hybrid DFT (HSE06) run on MnHgTe₂ (space group R-3m), (11-20)-oriented surface, slab thickness = 7.6 Å finished: N(E) within ~0.2 eV of E_F = 0.232 states/eV per atom, spin polarisation near the Fermi level = 35.27 %, maximum site-projected spin moment = 4.229 μ_B
DFT (PBEsol) run on RhGaSb (space group F-43m) finished: N(E) within ~0.2 eV of E_F = 0.408 states/eV per atom, average v_F = 7.487 10⁵ m/s